Computed values

monoclinic La6P5Se in C2/m, #12 / r²SCAN+rVV10 / ρ × λ (worst axis): 42.1 ×10⁻¹⁶ Ω m²
monoclinic Sc2Hf4In3N3 in C2/c, #15 / r²SCAN / ρ × λ (worst axis): 55.7 ×10⁻¹⁶ Ω m²
orthorhombic Y3Ir3Zn in Cmcm, #63 / r²SCAN / ρ × λ (worst axis): 33.0 ×10⁻¹⁶ Ω m²
tetragonal Sr2AgGa7 in P-4m2, #115 / r²SCAN / ρ × λ (worst axis): 34.8 ×10⁻¹⁶ Ω m²
trigonal ZrNb3Sn2C2 in P3m1, #156 / r²SCAN / ρ × λ (worst axis): 32.3 ×10⁻¹⁶ Ω m²
Sr2Pt4Sn3Bi in P-4m2 / r²SCAN / ρ × λ (worst axis): 64.3 ×10⁻¹⁶ Ω m²
hexagonal Hf6PtSn2 in P-62m, #189 / r²SCAN / ρ × λ (worst axis): 53.0 ×10⁻¹⁶ Ω m²
tetragonal Hf2Pd2Ge in P4/mbm, #127 / r²SCAN / ρ × λ (worst axis): 38.5 ×10⁻¹⁶ Ω m²
Ba2PdPt4In3 in P-4m2 / r²SCAN / ρ × λ (worst axis): 45.0 ×10⁻¹⁶ Ω m²
tetragonal CrZn3 in I4/mmm, #139 / r²SCAN / ρ × λ (worst axis): 34.5 ×10⁻¹⁶ Ω m²
BaCaLa2Rh in P4/mmm / r²SCAN / ρ × λ (worst axis): 31.5 ×10⁻¹⁶ Ω m²
orthorhombic CaNiIn in Pnma, #62 / r²SCAN / ρ × λ (worst axis): 21.5 ×10⁻¹⁶ Ω m²